Calculated properties

MgPd₅ (Cmmm) / DFT (r2SCAN) / unscreened free-carrier plasma energy ħω_p: 4.88 eV / minimum unscreened ħω_p over polarizations: 4.19 eV / first (lowest) plasmon energy: 7.24 eV / −Re(ε)/Im(ε) at a wavelength of 633 nm: 0.66 / solar absorptivity of the opaque material: 30 % / daylight transmittance of a 10 nm film: 25 %
ZrZn₇ (P4/mmm) / DFT (r2SCAN) / worst-axis resistivity scaling figure of merit ρ_0 × λ: 19.3 ×10⁻¹⁶ Ω m²
KBa₂WO₆ (P2₁/c) / hybrid DFT (HSE06) / largest sphere-integrated O moment magnitude: 0.27 Bohr magnetons
Ti₂Pd₅ (C2/c) / DFT (r2SCAN) / mean ε2 over 800–2500 nm (interband only, no Drude term): 43
Hf₃Co₂Cu (Cmmm) / DFT (r2SCAN) / average Bader volume per Hf atom: 14.5 Å3 / average Bader volume per Co atom: 18.1 Å3 / average Bader volume per Cu atom: 17.4 Å3
Rb₂KYF₆ (P2₁/c) / DFT (r2SCAN) / electron effective mass m_n* (density of states): 0.54 m₀ / conduction-band effective DOS at room temperature: 1e+19 cm^-3 / energy separation to the next conduction band: 1.66 eV / effective mass of a hole (m*_h): 48 m₀ / valence-band density-of-states effective mass: 30 m₀ / valence-band effective DOS at room temperature: 4.1e+21 cm^-3
Pd₄Pt₅Zn₂ (C2/m) / DFT (r2SCAN) / electric field gradient V_zz at Zn: -2.35 ×10²¹ V/m² / EFG asymmetry parameter η at the Zn site: 0.87 / Zn quadrupolar coupling constant C_Q (absolute value): 6.92 MHz / highest Zn NQR frequency: 1.87 MHz
LiLaBi₂ (P4/nmm) / r2SCAN+rVV10 / electronic DOS at the Fermi energy: 0.32 per eV per atom
LaCuZn2Ga (Imm2) / DFT (r2SCAN) / hyperbolic bandwidth: 0.00 eV / mean ε2 over 800–2500 nm (interband only, no Drude term): 39
CrCmO₄Cl (C2/m) / DFT (r2SCAN) / Cl quadrupolar coupling constant C_Q (absolute value): 8.18 MHz / highest Cl NQR frequency: 4.18 MHz
YAuOTe (Cmme) / DFT (r2SCAN) / average volume per atom: 21.0 Å³ per atom
Ti₄ZnAl₄ (I4/mmm) / DFT (r2SCAN) / Bader partial charge averaged over Ti sites: 0.69 e / Bader partial charge averaged over Zn sites: -1.04 e / Bader partial charge averaged over Al sites: -0.41 e